Computed values

PBEsol run on ordered MgS₀.₂₅Se₀.₅Te₀.₂₅ (P4̄m2) finished: stiffness matrix element C33 = 51.55 GPa, stiffness matrix element C44 = 20.14 GPa, isotropic Poisson ratio (VRH) = 0.362, longitudinal wave velocity of the polycrystalline aggregate = 4.503 km s⁻¹, transverse sound velocity vt of the polycrystalline aggregate = 2.095 km s⁻¹, θD from the mean sound velocity = 234.8 K
vdW-DF2 run on ordered Ag₂GeTe₂.₅S₀.₅ (Cm) finished: enthalpy of formation = -0.1 eV atom⁻¹